We ran a learned potential, on a structure that the potential relaxed and DFT didn't on K3TaTe5 (space group P-62m) and found that its MLIP-relaxed volume (no DFT relaxation) is 32.83 Å^3/atom, its energy of formation ΔEf from a machine-learned interatomic potential at the geometry optimized with that potential rather than DFT is -0.801 eV per atom and its energy relative to competing phases from a machine-learning potential, on a geometry optimized with the potential but not with DFT is 20 meV/atom.

When Ba3Fe6As8 (space group Cm) is calculated with a learned potential, on a structure that the potential relaxed and DFT didn't, the MLIP-relaxed volume (no DFT relaxation) is 22.74 Å^3/atom, the energy of formation ΔEf from a machine-learned interatomic potential at the geometry optimized with that potential rather than DFT is -0.461 eV per atom and the energy relative to competing phases from a machine-learning potential, on a geometry optimized with the potential but not with DFT is 131 meV/atom.

When Li9Ge2 (space group C2/m) is calculated with a learned potential, on a structure that the potential relaxed and DFT didn't, the MLIP-relaxed volume (no DFT relaxation) is 16.81 Å^3/atom, the energy of formation ΔEf from a machine-learned interatomic potential at the geometry optimized with that potential rather than DFT is -0.273 eV per atom and the energy relative to competing phases from a machine-learning potential, on a geometry optimized with the potential but not with DFT is 32 meV/atom.

When MnTcO3 (space group R3c) is calculated with a learned potential, on a structure that the potential relaxed and DFT didn't, the MLIP-relaxed volume (no DFT relaxation) is 10.94 Å^3/atom, the energy of formation ΔEf from a machine-learned interatomic potential at the geometry optimized with that potential rather than DFT is -1.706 eV per atom and the energy relative to competing phases from a machine-learning potential, on a geometry optimized with the potential but not with DFT is 44 meV/atom.